At the r²SCAN level, Hf2 In3 Zn3 [No. 47] shows an imaginary part of the dielectric constant due to interband transitions at 3 eV of 19 and an imaginary part of the dielectric constant due to interband transitions at 5 eV of 13.
At the r²SCAN level, Al1 La1 Pd4 [No. 65] shows an imaginary part of the dielectric constant due to interband transitions at 3 eV of 11 and an imaginary part of the dielectric constant due to interband transitions at 5 eV of 6.3.
According to r²SCAN, Ag1 Rh3 Sc4 [No. 123] has an imaginary part of the dielectric constant due to interband transitions at 3 eV of 7.2 and an imaginary part of the dielectric constant due to interband transitions at 5 eV of 11.
According to r²SCAN, Co3PdAl4 [P4/mmm] has an imaginary part of the dielectric constant due to interband transitions at 3 eV of 9.1 and an imaginary part of the dielectric constant due to interband transitions at 5 eV of 8.1.
At the r²SCAN level, MgIrGa4 [C2/m] shows an imaginary part of the dielectric constant due to interband transitions at 0.5 eV of 58, an imaginary part of the dielectric constant due to interband transitions at 0.75 eV of 37, an imaginary part of the dielectric constant due to interband transitions at 1 eV of 34, an imaginary part of the dielectric constant due to interband transitions at 1.25 eV of 29, an imaginary part of the dielectric constant due to interband transitions at 1.5 eV of 26 and an imaginary part of the dielectric constant due to interband transitions at 2 eV of 23.
At the r2SCAN+rVV10 level, La2 Sb1 Te1 [No. 166] shows an imaginary part of the dielectric constant due to interband transitions at 0.5 eV of 0.75, an imaginary part of the dielectric constant due to interband transitions at 0.75 eV of 0.28, an imaginary part of the dielectric constant due to interband transitions at 1 eV of 0.16, an imaginary part of the dielectric constant due to interband transitions at 1.25 eV of 0.29, an imaginary part of the dielectric constant due to interband transitions at 1.5 eV of 0.97 and an imaginary part of the dielectric constant due to interband transitions at 2 eV of 5.0.
At the r²SCAN level, Ga1 In3 Pt1 [No. 12] shows an imaginary part of the dielectric constant due to interband transitions at 3 eV of 10 and an imaginary part of the dielectric constant due to interband transitions at 5 eV of 4.4.
According to r²SCAN, Al1 Au1 Zr1 [No. 187] has an imaginary part of the dielectric constant due to interband transitions at 0.5 eV of 0.52, an imaginary part of the dielectric constant due to interband transitions at 0.75 eV of 6.0, an imaginary part of the dielectric constant due to interband transitions at 1 eV of 29, an imaginary part of the dielectric constant due to interband transitions at 1.25 eV of 22, an imaginary part of the dielectric constant due to interband transitions at 1.5 eV of 18 and an imaginary part of the dielectric constant due to interband transitions at 2 eV of 20.
At the r²SCAN level, Co1 Mo1 V2 [No. 123] shows an imaginary part of the dielectric constant due to interband transitions at 3 eV of 26 and an imaginary part of the dielectric constant due to interband transitions at 5 eV of 10.
According to r²SCAN, In1 Sb2 Zr6 [No. 189] has an imaginary part of the dielectric constant due to interband transitions at 3 eV of 14 and an imaginary part of the dielectric constant due to interband transitions at 5 eV of 7.2.
At the r²SCAN level, C4 Hf1 Nb3 [No. 221] shows an imaginary part of the dielectric constant due to interband transitions at 0.5 eV of 37, an imaginary part of the dielectric constant due to interband transitions at 0.75 eV of 15, an imaginary part of the dielectric constant due to interband transitions at 1 eV of 12, an imaginary part of the dielectric constant due to interband transitions at 1.25 eV of 9.1, an imaginary part of the dielectric constant due to interband transitions at 1.5 eV of 8.5 and an imaginary part of the dielectric constant due to interband transitions at 2 eV of 8.9.
At the r²SCAN level, Fe1 Zn3 [No. 194] shows an imaginary part of the dielectric constant due to interband transitions at 0.5 eV of 78, an imaginary part of the dielectric constant due to interband transitions at 0.75 eV of 59, an imaginary part of the dielectric constant due to interband transitions at 1 eV of 41, an imaginary part of the dielectric constant due to interband transitions at 1.25 eV of 38, an imaginary part of the dielectric constant due to interband transitions at 1.5 eV of 28 and an imaginary part of the dielectric constant due to interband transitions at 2 eV of 23.
At the r²SCAN level, In4 Rh5 Y1 [No. 123] shows an imaginary part of the dielectric constant due to interband transitions at 3 eV of 9.6 and an imaginary part of the dielectric constant due to interband transitions at 5 eV of 11.
At the r²SCAN level, SrCa3Si4 [Pmm2] shows an imaginary part of the dielectric constant due to interband transitions at 3 eV of 11 and an imaginary part of the dielectric constant due to interband transitions at 5 eV of 6.9.
At the r²SCAN level, Ge4 Ni4 Sc2 Zr1 [No. 71] shows an imaginary part of the dielectric constant due to interband transitions at 0.5 eV of 35, an imaginary part of the dielectric constant due to interband transitions at 0.75 eV of 25, an imaginary part of the dielectric constant due to interband transitions at 1 eV of 31, an imaginary part of the dielectric constant due to interband transitions at 1.25 eV of 29, an imaginary part of the dielectric constant due to interband transitions at 1.5 eV of 23 and an imaginary part of the dielectric constant due to interband transitions at 2 eV of 20.
At the r2SCAN+rVV10 level, Bi2 Sn1 Sr2 [No. 127] shows an imaginary part of the dielectric constant due to interband transitions at 0.5 eV of 19, an imaginary part of the dielectric constant due to interband transitions at 0.75 eV of 15, an imaginary part of the dielectric constant due to interband transitions at 1 eV of 18, an imaginary part of the dielectric constant due to interband transitions at 1.25 eV of 20, an imaginary part of the dielectric constant due to interband transitions at 1.5 eV of 21 and an imaginary part of the dielectric constant due to interband transitions at 2 eV of 14.
According to r²SCAN, Ga1 N4 Sr1 Zr2 [No. 63] has an imaginary part of the dielectric constant due to interband transitions at 3 eV of 2.0 and an imaginary part of the dielectric constant due to interband transitions at 5 eV of 5.7.
At the r²SCAN level, Au1 Ni1 Sn1 [No. 62] shows an imaginary part of the dielectric constant due to interband transitions at 0.5 eV of 70, an imaginary part of the dielectric constant due to interband transitions at 0.75 eV of 42, an imaginary part of the dielectric constant due to interband transitions at 1 eV of 33, an imaginary part of the dielectric constant due to interband transitions at 1.25 eV of 23, an imaginary part of the dielectric constant due to interband transitions at 1.5 eV of 22 and an imaginary part of the dielectric constant due to interband transitions at 2 eV of 17.
At the r²SCAN level, Al5 Co2 Hf2 Pd1 [No. 127] shows an imaginary part of the dielectric constant due to interband transitions at 0.5 eV of 60, an imaginary part of the dielectric constant due to interband transitions at 0.75 eV of 49, an imaginary part of the dielectric constant due to interband transitions at 1 eV of 45, an imaginary part of the dielectric constant due to interband transitions at 1.25 eV of 38, an imaginary part of the dielectric constant due to interband transitions at 1.5 eV of 32 and an imaginary part of the dielectric constant due to interband transitions at 2 eV of 21.
According to r²SCAN, MgTiRh2 [Fm-3m] has an imaginary part of the dielectric constant due to interband transitions at 3 eV of 15 and an imaginary part of the dielectric constant due to interband transitions at 5 eV of 9.2.
At the r²SCAN level, Al4 Sr1 Y1 [No. 216] shows an imaginary part of the dielectric constant due to interband transitions at 3 eV of 14 and an imaginary part of the dielectric constant due to interband transitions at 5 eV of 5.8.
At the r²SCAN level, Sc4 Zn1 [No. 139] shows an imaginary part of the dielectric constant due to interband transitions at 0.5 eV of 57, an imaginary part of the dielectric constant due to interband transitions at 0.75 eV of 41, an imaginary part of the dielectric constant due to interband transitions at 1 eV of 25, an imaginary part of the dielectric constant due to interband transitions at 1.25 eV of 19, an imaginary part of the dielectric constant due to interband transitions at 1.5 eV of 16 and an imaginary part of the dielectric constant due to interband transitions at 2 eV of 13.
At the r²SCAN level, As1 Ba1 Ge1 Ir2 [No. 107] shows an imaginary part of the dielectric constant due to interband transitions at 0.5 eV of 10, an imaginary part of the dielectric constant due to interband transitions at 0.75 eV of 5.5, an imaginary part of the dielectric constant due to interband transitions at 1 eV of 7.2, an imaginary part of the dielectric constant due to interband transitions at 1.25 eV of 13, an imaginary part of the dielectric constant due to interband transitions at 1.5 eV of 14 and an imaginary part of the dielectric constant due to interband transitions at 2 eV of 18.
According to r²SCAN, ScCu5In7 [Imm2] has an imaginary part of the dielectric constant due to interband transitions at 0.5 eV of 68, an imaginary part of the dielectric constant due to interband transitions at 0.75 eV of 42, an imaginary part of the dielectric constant due to interband transitions at 1 eV of 37, an imaginary part of the dielectric constant due to interband transitions at 1.25 eV of 45, an imaginary part of the dielectric constant due to interband transitions at 1.5 eV of 48 and an imaginary part of the dielectric constant due to interband transitions at 2 eV of 41.
At the r²SCAN level, Cu2 Ir1 Zr1 [No. 139] shows an imaginary part of the dielectric constant due to interband transitions at 0.5 eV of 17, an imaginary part of the dielectric constant due to interband transitions at 0.75 eV of 12, an imaginary part of the dielectric constant due to interband transitions at 1 eV of 8.8, an imaginary part of the dielectric constant due to interband transitions at 1.25 eV of 12, an imaginary part of the dielectric constant due to interband transitions at 1.5 eV of 14 and an imaginary part of the dielectric constant due to interband transitions at 2 eV of 20.
At the r²SCAN level, Pd3 Yb1 [No. 221] shows an imaginary part of the dielectric constant due to interband transitions at 0.5 eV of 18, an imaginary part of the dielectric constant due to interband transitions at 0.75 eV of 14, an imaginary part of the dielectric constant due to interband transitions at 1 eV of 13, an imaginary part of the dielectric constant due to interband transitions at 1.25 eV of 25, an imaginary part of the dielectric constant due to interband transitions at 1.5 eV of 16 and an imaginary part of the dielectric constant due to interband transitions at 2 eV of 10.
At the r²SCAN level, Ag3 Au1 Sn4 Sr2 [No. 115] shows an imaginary part of the dielectric constant due to interband transitions at 3 eV of 11 and an imaginary part of the dielectric constant due to interband transitions at 5 eV of 5.0.
At the r²SCAN level, Pt5 Sb2 Sr1 [No. 71] shows an imaginary part of the dielectric constant due to interband transitions at 3 eV of 8.5 and an imaginary part of the dielectric constant due to interband transitions at 5 eV of 7.1.
At the r²SCAN level, Ge1 Li1 Zn1 [No. 187] shows an imaginary part of the dielectric constant due to interband transitions at 0.5 eV of 18, an imaginary part of the dielectric constant due to interband transitions at 0.75 eV of 21, an imaginary part of the dielectric constant due to interband transitions at 1 eV of 11, an imaginary part of the dielectric constant due to interband transitions at 1.25 eV of 6.8, an imaginary part of the dielectric constant due to interband transitions at 1.5 eV of 7.1 and an imaginary part of the dielectric constant due to interband transitions at 2 eV of 28.
At the r²SCAN level, Ir1 Sn3 Sr1 [No. 107] shows an imaginary part of the dielectric constant due to interband transitions at 3 eV of 11 and an imaginary part of the dielectric constant due to interband transitions at 5 eV of 8.9.
According to r²SCAN, MoRhP [P-62m] has an imaginary part of the dielectric constant due to interband transitions at 3 eV of 17 and an imaginary part of the dielectric constant due to interband transitions at 5 eV of 12.
At the r²SCAN level, Ni2 Sn1 Tb6 [No. 71] shows an imaginary part of the dielectric constant due to interband transitions at 0.5 eV of 72, an imaginary part of the dielectric constant due to interband transitions at 0.75 eV of 51, an imaginary part of the dielectric constant due to interband transitions at 1 eV of 35, an imaginary part of the dielectric constant due to interband transitions at 1.25 eV of 26, an imaginary part of the dielectric constant due to interband transitions at 1.5 eV of 24 and an imaginary part of the dielectric constant due to interband transitions at 2 eV of 17.